{"compound": "first transition state of Si-O bond breaking in the wet etching of SiO2 by aqueous HF2⁻ (cluster model Si(OH)F2-OSi(OH)3)", "system": "3 further explicit waters, etchant at 1 mol/L, associative path; at this point: Si-F forms and H transfer", "method": "B3LYP-D4/C-PCM", "silicon–oxygen separation along the bond to the leaving group [Å]": 1.605, "imaginary frequency magnitude [1/cm]": 209, "Si-F distance (forming bond) [Å]": 2.230, "forming bond–leaving group bond angle [°]": 84}
{"compound": "amorphous Al2O3 with 7.2×10¹⁴ OH/cm²", "system": "reaction C3H9Si* + H2 → C3H10Si + H* at a full inhibitor layer of hexamethyldisilazane (bound by SiMe3(NHSiMe3) + H* → SiC3H9* + SiC3H11N; 2.7 per nm²), 1.11 nm² surface unit cell, gas-phase pressure of 10 Pa", "method": "transition-state theory on ωB97M-V//r2SCAN+rVV10", "remark": "r2SCAN+rVV10 missed its lab check on layers' densities and losses; one patch of a glass that a learned potential made; the slab has a lower form; with estimated vibrations", "log10 of the surface reaction rate constant relative to the adsorbed state, k in s⁻¹, T = 250 °C": -12.0}
{"compound": "calcium and tungsten co-doped tetragonal-phase Hf0.5Zr0.5O2 (P42/nmc), at 6.25% and 6.25% of cation sites, respectively", "system": "unstressed, disorder represented by a single Hf14Zr14Ca2W2O64 quasirandom cell", "method": "r2SCAN+rVV10", "remark": "the tetragonal cell is distorted, and is tetragonal only on average", "average effective coordination number of W": 4.9, "average bond distance of W to its bonded neighbors [Å]": 1.870, "average effective coordination number of O": 3.1, "average bond distance of O to its bonded neighbors [Å]": 2.110}
{"compound": "gaseous SiMe3(dmae)⁺", "system": "doublet, cation of: (2-dimethylaminoethoxy)trimethylsilane", "method": "ωB97X-D3(BJ)", "distance between the central Si atom and a coordinating C atom [Å]": 1.853, "Si–O distance [Å]": 1.703, "Si–N distance [Å]": 4.454, "θ_min(C–Si–C) [°]": 111, "largest carbon–silicon–carbon bond angle [°]": 113, "smallest angle between Si–C and Si–N bonds at the same Si atom [°]": 101}
{"compound": "gas-phase dissociation Mo(MeCp)⁺ → Mo⁺ + MeCp", "method": "ωB97M-V//ωB97X-D3(BJ)", "remark": "not checked against measurements", "dissociation energy D_0 [eV]": 3.61}
{"compound": "ZrCo6Ge6", "space_group": "P6/mmm", "system": "r2SCAN structure", "method": "r2SCAN+SOC + Boltzmann transport with a constant mean free path", "remark": "the same calculation in r2SCAN missed its lab check; so anisotropic that a polycrystal's value can lie far from the mean", "ordinary low-field Hall coefficient RH for B ∥ a at 295 K (negative for electrons) [×10⁻¹⁰ m³/C]": 0.557, "ordinary weak-field Hall coefficient at 295 K with the field along the c axis (negative for electron-like carriers) [×10⁻¹⁰ m³/C]": 5.55, "low-field ordinary Hall constant at 295 K, averaged over field directions (positive if hole-like) [×10⁻¹⁰ m³/C]": 2.22}
{"compound": "Σ75 (3 -4 0)/(2 -11 10) asymmetric GB (52.2°) of CsCl-type RuAl with Al occupying Ru sites", "system": "lowest-energy candidate structure, antisites per unit area: 3.0 nm⁻²", "method": "PBEsol + Landauer transport", "remark": "the same calculation in r2SCAN missed its lab check on pure metals' clean boundaries", "area-normalized resistance [fΩ m²]": 1.97, "mean electron reflectance with the (3 -4 0) grain as the incident side [%]": 72.8, "mean electron reflectance with the (2 -11 10) grain as the incident side [%]": 72.9, "Landauer conductance per unit cross-sectional area [×10¹⁵ S/m²]": 0.3706}
{"compound": "non-polar orthorhombic (Pbcn) HfO2 with Si on 6.25% of the cation sites", "system": "clamped to the polar phase's (001) plane at 0% biaxial strain, in its own lowest orientation, one quasi-random Hf30Si2O64 cell", "method": "HSE06 on r2SCAN+rVV10 geometries", "remark": "not checked against measurements", "shift of the highest occupied level from its position in the polar Pca2_1 film, using anion alignment [eV]": -0.09, "conduction band minimum relative to that of the polar Pca21 film (aligned at the anions) [eV]": -0.26}